* monoclinic In6P2As3Sb (space group P2/m, monoclinic), neutral antisite antimony on the phosphorus sublattice, 24 atoms per supercell: HSE12 DOS within ~0.4 eV of EF 0.363 states/eV per atom
* trigonal Zr8Al4CN3 (space group P-3m1, trigonal), silicon incorporated on the aluminum sublattice (site 2 of 2), 1 out of 12: PBEsol DOS within ~0.4 eV of EF 0.377 states/eV per atom
* rhombohedral Sr2AsCl (space group R-3m, rhombohedral), (11-20) surface, 8.9 Å thin film: PET-OMat-S (machine-learned potential) specific surface energy 0.58 J/m²
* Fe3Al (space group Fm-3m), Ir substituting for Fe (next to 8 Fe), 1 in 24: r2SCAN+rVV10 (remark: doubtful: it includes the strain energy of another functional's geometry) ΔE_sub -0.12 eV
* C15 LaCo2: LDA DOS within ~0.4 eV of EF 1.447 states/eV per atom, spin polarization near the Fermi level -46.93 %, maximum local spin moment 0.698 μB
* rhombohedral Hg2Zn3Se3Te2 (space group R3m, rhombohedral), (11-20) surface, 4.2 Å thin film: PBEsol E_vac − E_CBM 3.70 eV
* tetragonal Sc2Mn2CSi2 (space group I4/mmm, tetragonal): PET-OMat-S (machine-learned potential) (remark: without LO-TO splitting) highest Γ-point phonon frequency 624 1/cm
* tetragonal Cs2SeF4Cl2 (space group I4/m, tetragonal), (1 0 1) surface, 17.4 Å thin film: HISS+SOC valence band maximum below the vacuum level 7.07 eV